First-principles data

Crystal; Case; Theory; Remark; Log10 of the rate constant of the reaction from the adsorbed state in s⁻¹ (250 °C)
amorphous HfO2 surface with an OH density of 6.7 nm⁻²; "reaction C3H9Si* + H2 → C3H10Si + H* at a full inhibitor layer of (dimethylamino)trimethylsilane (bound by SiMe3(NMe2) + H* → SiC3H9* + C2H7N; 2.5 per nm²), 1.19 nm² periodic slab, gas held at 10 Pa"; transition-state theory on optB88-vdW//r2SCAN+rVV10; "r2SCAN+rVV10 missed its lab check on layers' densities and losses; one patch of a glass that a learned potential made; with estimated vibrations"; -14.0
amorphous SiO2 surface with an OH density of 4.1 nm⁻²; "reaction O-[C3H9Si]* + Hf(NEtMe)4 → O-Hf(NEtMe)3* + [C3H9Si]NEtMe (Hf(NEtMe)4 = tetrakis(ethylmethylamido)hafnium) at a full inhibitor layer of (dimethylamino)trimethylsilane (bound by SiMe3(NMe2) + H* → SiC3H9* + C2H7N; 2.8 per nm²), less one molecule per cell,, 1.45 nm² periodic slab, gas held at 10 Pa"; transition-state theory on ωB97M-V//r2SCAN+rVV10; "not checked against measurements; one patch of a glass that a learned potential made; the slab has a lower form; with estimated vibrations"; -11.3